vdW-DF-cx gives Ta2Rh3 (space group Fdd2) (remark: doubtful: it includes the strain energy of another functional's geometry) a formation enthalpy of -0.47 eV atom⁻¹.
SevenNet-0 (machine-learned potential) gives trigonal NaSrGaF6 (space group P312) a formation enthalpy of -3.11 eV atom⁻¹.
HSE gives monoclinic Fe9Al2In10 (space group C2) (remark: doubtful: it includes the strain energy of another functional's geometry) a formation enthalpy of 0.10 eV atom⁻¹.
MACE-MPA-0 (machine-learned potential) gives monoclinic ordered Ba0.5Ca0.5CO3 (space group P2_1/m) a formation enthalpy of -2.45 eV atom⁻¹.
MACE-MPA-0 (machine-learned potential) predicts that tetragonal MnCoCdSi (space group P4mm) has a formation enthalpy of -0.16 eV atom⁻¹.
AM05 predicts that monoclinic ordered Sr0.5Ca0.5Co2GaB (space group C2) (remark: doubtful: it includes the strain energy of another functional's geometry) has a formation enthalpy of -0.14 eV atom⁻¹.
vdW-DF2 gives tetragonal Ga2S3 (space group I4_1md) a formation enthalpy of -0.74 eV atom⁻¹. Measurements on Ga2S3 (Cc) find a formation enthalpy of -516.3 kJ/mol (298 K).
GGA-PBEsol gives orthorhombic SrLaIr2Ge4 (space group Amm2) a formation enthalpy of -0.72 eV atom⁻¹.
r²SCAN gives orthorhombic ordered Rh7Si0.5Ge0.5 (space group Fmm2) a formation enthalpy of -0.12 eV atom⁻¹.
r²SCAN+D3(BJ)-ATM predicts that a 2D sheet of monoclinic ordered MoS1.5Te0.5 (space group C2/m) (number of layers: 1) has a formation enthalpy of -0.79 eV atom⁻¹.
GGA-PBEsol gives rhombohedral NiCu4Al2 (space group R3m) a formation enthalpy of -0.08 eV atom⁻¹.
optPBE-vdW predicts that tetragonal LaVNiP2 (space group I-4m2) (remark: doubtful: it includes the strain energy of another functional's geometry) has a formation enthalpy of -0.99 eV atom⁻¹.